Simulation summary

With rev-vdW-DF2, we obtain for the band of the rock of CH3 bonded to Si (mixed with the antisymmetric Si-C stretch of CH3 bonded to Si; the 2nd highest in wavenumber of 3 such; 2 modes per cell) at the reacting site after the step O-H* + SiMe3(NMe2) → O-SiMe3* + HNMe2 on hydroxylated α-cristobalite SiO$_{2}$(101) (single silanols, 4.9 OH/nm²) (A$_{cell}$ = 1.6 nm²) (remark: such values missed their lab check in r2SCAN+rVV10; the product may have lower forms) an intensity-weighted mean harmonic frequency of 751 cm⁻¹.